Calculations on Ti4MnSb2 (I4/mcm) with r2SCAN meta-GGA yield a shear modulus of 58.7 GPa, a Young's modulus of 143 GPa, a Poisson ratio of 0.22, a density of 6.08 g/cm³, a hydrostatic bulk modulus of 83.6 GPa and a universal anisotropy index of 0.07.